Simulation summary

Calculations on a Sc interstitial in ScI₃ [#148] with r²SCAN+rVV10 with HSE06 band edges (remark: further charges may be stable) yield a free-to-bound emission linewidth at 300 K (electron capture in charge state +3) of 0.21 eV.

With r²SCAN+rVV10 with HSE06 band edges, we obtain for Mg on Cd's site in Mg3CdTe4 [P-43m] (in the growth that favours it most) a formation energy in the +2 charge state with the Fermi level at the valence band maximum of 0.91 eV and a formation energy in the 0 charge state with the Fermi level at the valence band maximum of -0.01 eV.

With r2SCAN, we obtain for the CaYPt₄Si₄(1 0 1) surface [#99] (Y (out of CaY) termination above PtSi) a vacuum work function of 3.39 eV.

Calculations on Ba vacancy in BaTa2O6 [P-31m] with r²SCAN with HSE06 band edges yield a transition level ε(1−/2−) measured from the VBM of 1.29 eV and a transition level ε(1−/2−) measured down from the CBM of 4.64 eV.

With r2SCAN, we obtain for a dilute Mg solute in epsilon-Ag3Sn [Pmmn] (remark: it replaces Sn) a solution energy at the solubility limit of 0.02 eV and a solute misfit volume of -5.6 Å³ per solute atom.

With r²SCAN with HSE06 band edges, we obtain for an In-on-Ga antisite in CuAu-ordered InGaP₂ [#115] (in the growth that favours it most) a formation energy in the 0 charge state with the Fermi level at the valence band maximum of -0.06 eV.

With r²SCAN+rVV10, we obtain for SmHoS₂Br₂ [#25] a volume of 29.5 Å³/atom.

With r2SCAN, we obtain for the ScCo₂Si₂(0 0 1) surface [#139] (a half layer of Sc termination above Si) a mean in-plane tensile surface stress of 0.4 N/m.